Calculated properties

1. C-type dysprosium sesquioxide, Ti in an interstitial position: r²SCAN distance between Ti and its nearest neighbor O in the +3 charge state 2.00 Å, distance between Ti and its nearest neighbor O in the +2 charge state 2.17 Å, distance between Ti and its nearest neighbor O in the +1 charge state 2.25 Å, distance between Ti and its nearest neighbor O in the 0 charge state 2.26 Å